Within HSE06-D3(BJ)//r2SCAN+rVV10, the reaction O-H* + AlMe3 → O-AlMe2* + CH4 (first ligand exchange) on OH/H-terminated Si(100)-(2×1) (one of each per dimer, all OH on the same side of the dimer row) (1.18 nm² cell) (remark: its k-points omit Γ, so the gap may be too wide) is found to have a slab LUMO energy relative to vacuum after the reaction step (any gaseous product removed) of -3.57 eV.